First-principles data

* amorphous SiO2 with 4.1 OH per nm², reaction O-H* + RuCpEt(CO)2 → O-Ru(C5H5)(CO)2* + C2H6 (RuCpEt(CO)2 = dicarbonyl(cyclopentadienyl)(ethyl)ruthenium) at a full inhibitor layer of (dimethylamino)trimethylsilane (bound by SiMe3(NMe2) + H* → SiC3H9* + C2H7N; 2.8 per nm²), 1.45 nm² cell, gas at 10 Pa: transition-state theory on rev-vdW-DF2//r2SCAN+rVV10 (remark: not checked against measurements; from a constrained structure, not a true saddle; one patch of a glass that a learned potential made; the slab has a lower form; with estimated vibrations) log10(k/s⁻¹) from the adsorbed state at 250 °C -23.9